When a (101)-oriented Ba2Gd2O5 surface [P4mm, tetragonal] is calculated with DFT-r2SCAN, the surface energy is 0.66 J/m2.
We ran DFT-r2SCAN on the (001) surface of CuAlSnSe4 [I-4] and found that its surface energy is 0.54 J/m2.
We ran r2SCAN+rVV10 on the (011) surface of ThWSi2 [Pnma] and found that its surface energy is 1.96 J/m2.
We ran DFT-PBEsol on the (001) surface of SrSc2O4 [Pnma] and found that its surface energy is 1.12 J/m2.